CF2C(O)O(ads) → CFC(O)O(ads) + F(ads) on the Ru(0001) surface by optB88-vdW//rev-vdW-DF2 (remark: not checked against measurements) → Δ_rE for separately adsorbed species -0.25 eV
bare (110) face of molybdenum, reaction [C2H5O]* + MoO2Cl2 → Cl* + [C2H5O]MoO2Cl* at a full inhibitor layer of ethanol (bound by EtOH → C2H5O* + ½ H2; 5.9 per nm²), 1.54 nm² supercell by r2SCAN+rVV10 (remark: not checked against measurements; other bonds change too) → reaction energy before product desorption, relative to the separated reactants -3.50 eV
elementary step AlCl3F* → AlCl3* + F* at the Al/Rh-terminated (110) surface of RhAl by r2SCAN+rVV10//rev-vdW-DF2 (remark: this method puts whole depositions too far uphill) → Δ_rE for separately adsorbed species 0.63 eV
a-SiO2 slab with 4.1 surface OH per nm², reaction [C4H7O2]* + Ru(tmm)(CO)3 → [C4H7O2]Ru(tmm)(CO)2* + CO (Ru(tmm)(CO)3 = tricarbonyl(trimethylenemethane)ruthenium) at a full inhibitor layer of butanoic acid (bound by nPrCOOH + OH* → C4H7O2* + H2O; 3.4 per nm²), less one molecule per cell,, 1.45 nm² supercell by HSE06-D3(BJ)//r2SCAN+rVV10 (remark: not checked against measurements; one patch of a glass that a learned potential made; the slab has a lower form) → reaction energy before product desorption, relative to the separated reactants 0.70 eV
a-TiO2 slab with 4.1 surface OH per nm², reaction HfCp2Cl2 → Hf(C5H5)2Cl* + Cl* (HfCp2Cl2 = dichlorobis(cyclopentadienyl)hafnium), 1.46 nm² supercell by ωB97M-V//r2SCAN+rVV10 (remark: not checked against measurements; one patch of a glass that a learned potential made) → ΔE_rxn (separated reactants → adsorbed products, surface annealed) -1.50 eV
the reaction SiF(CH3)2* → SiFCH3* + CH3* on Ir(111) by optB88-vdW//rev-vdW-DF2 (remark: not checked against measurements) → Δ_rE for separately adsorbed species -0.38 eV
breakdown of Rh(CH2CHCH2)3 already adsorbed on rhodium (111) into Rh(CH2CHCH2)2* and CH2CHCH2* by rev-vdW-DF2 (remark: this method puts whole depositions too far uphill) → Δ_rE for separately adsorbed species -2.51 eV
the reaction Al(CH3)* + H* → Al* + CH4* on Al-terminated RuAl(100) by r2SCAN+rVV10//rev-vdW-DF2 (remark: this method puts whole depositions too far uphill) → Δ_rE for separately adsorbed species -0.29 eV
NH2/NH-terminated a-Si3N4 (4.3 NH2 nm⁻², 4.3 NH nm⁻²), etch step (*N)3Si(NH2) + HF(g) + H2O(g) → (*N)3SiF + H2O(g) + NH3(g) (HF replacing NH2, with H2O as the proton's relay), reacting Si initially has N nearest neighbors at 1.73, 1.73, 1.79 and 1.79 Å and loses its bond to the one at 1.73 Å, 1.16 nm² cell by r2SCAN+rVV10 (remark: not checked against measurements; its edge-sharing tetrahedra may be unusually reactive; one patch of a glass that a learned potential made; one site of one small amorphous model; the surface is metastable, as it has a lower form) → overall reaction energy (isolated reactants to isolated products) -1.07 eV, final-state energy relative to the separated reactants (products still adsorbed) -2.11 eV, E_des (both gaseous products together) 1.04 eV
reaction chd* → cyclo[CH2CHCHCHCHCH]* + H* on Al-terminated γ-TiAl(110), chd: 1,3-cyclohexadiene by rev-vdW-DF2 (remark: not checked against measurements) → Δ_rE for separately adsorbed species -0.31 eV
surface reaction SiH3N(C(CH3)(NCH3))(CH3)(ads) → Me-amd(ads) + SiH3(ads) on NiSi(111) (Ni/Si termination), Me-amd: N,N'-dimethylacetamidinate by RPBE//rev-vdW-DF2 (remark: not checked against measurements) → Δ_rE for separately adsorbed species -0.95 eV
Nb(110) with 3.3 Br/nm² on the terrace, etch step *NbBr4 + *Br → NbBr5(g) (the Nb is an adatom, and takes Br from the terrace), 1.23 nm² surface cell by r2SCAN+rVV10 (remark: not checked against measurements) → reaction energy to the separated products 7.95 eV
the reaction CH2N* → HCN* + H* on Al/Ni-terminated NiAl(110) by optB88-vdW//rev-vdW-DF2 (remark: not checked against measurements) → Δ_rE for separately adsorbed species 0.56 eV
*CH3N(CH3)CH2C(CH3)O + *O → *CH3N(CH3)CH2C(CH2)O + *OH on Cu(111) by optB88-vdW//rev-vdW-DF2 (remark: not checked against measurements) → Δ_rE for separately adsorbed species -0.28 eV
the reaction CH3NH* → CH3N* + H* on Si/Ti-terminated C54-TiSi2(131) (axes a < b < c) by rev-vdW-DF2 (remark: not checked against measurements) → Δ_rE for separately adsorbed species -0.41 eV
loss of one Cl atom from adsorbed TaCl5 to the surface, forming TaCl4* and Cl*, on Si-terminated TaSi2(10-12) by RPBE//rev-vdW-DF2 (remark: this method puts whole depositions too far uphill) → Δ_rE for separately adsorbed species -0.42 eV
bare (110) face of tungsten, reaction Si2Cl6 → Si2Cl5* + Cl* at a full inhibitor layer of (dimethylamino)trimethylsilane (bound by SiMe3(NMe2) → SiC5H14N* + ½ H2; 2.0 per nm²), 1.48 nm² supercell by rev-vdW-DF2//r2SCAN+rVV10 (remark: not checked against measurements; other bonds change too; the inhibitors move aside, over an unknown barrier) → reaction energy before product desorption, relative to the separated reactants -3.10 eV
transformation of surface-bound Mo(NH2)I into surface-bound Mo(HI)(NH) on the Mo/N-terminated (001) facet of β-phase Mo2N by rev-vdW-DF2 (remark: this method puts whole depositions too far uphill; the program warned about an electronic state) → Δ_rE for separately adsorbed species 2.41 eV
hydroxylated monoclinic HfO2(-111) surface with 2.3 terminal and 2.3 bridging OH groups per nm², reaction Hf(NMe2)4 → Hf(NMe2)3* + NMe2* (with further changes of bonds; Hf(NMe2)4 = tetrakis(dimethylamido)hafnium), 1.31 nm² supercell by HSE06-D3(BJ)//r2SCAN+rVV10 (remark: not checked against measurements; other bonds change too) → ΔE_rxn (separated reactants → adsorbed products, surface annealed) -4.58 eV
a-Al2O3 slab with 7.2 surface OH per nm², reaction [C5H7O2]* + Ru(tmm)(CO)3 → [C5H7O2]Ru(tmm)(CO)2* + CO (Ru(tmm)(CO)3 = tricarbonyl(trimethylenemethane)ruthenium) at a full inhibitor layer of acetylacetone (enol) (bound by Hacac + OH* → C5H7O2* + H2O; 3.6 per nm²), 1.11 nm² supercell by r2SCAN+rVV10 (remark: not checked against measurements; one patch of a glass that a learned potential made; the slab has a lower form) → reaction energy before product desorption, relative to the separated reactants 1.06 eV, overall reaction energy, separated reactants to separated products 1.08 eV
amorphous fluorinated silicon oxide (SiOF) with 7 at.% fluorine (simulation cell Si36F8O68), reaction Si-O + H2O → Si-OH + H-O of one molecule with one Si-O bond, lowest among the bonds of this kind examined by r2SCAN+rVV10 (remark: this method missed its lab check on reaction energies; the glass is a bond-switching model) → E(product) − E(empty glass) − E(free molecule) -0.46 eV
the reaction PH3* → PH2* + H* on Si-terminated MnP-type RhSi(011) (axes b < a < c) by RPBE//rev-vdW-DF2 (remark: not checked against measurements) → Δ_rE for separately adsorbed species -0.24 eV
clean TiN (100) facet, reaction thiophene → C4H3S* + H* (by C-H scission, with the H going to the surface's N), 1.16 nm² supercell by r2SCAN+rVV10 (remark: not checked against measurements; its electronic state is in doubt) → reaction energy before product desorption, relative to the separated reactants 0.07 eV
Cl-terminated Si(001)-2×1 (except at the reaction site), reaction Al(CH3)3(g) → Al(CH3)2* + CH3* (dissociative adsorption) at the two atoms of one dimer (bare Si and bare Si), 2.36 nm² supercell by r2SCAN+rVV10 (remark: not checked against measurements) → ΔE_rxn (separated reactants → product) -2.95 eV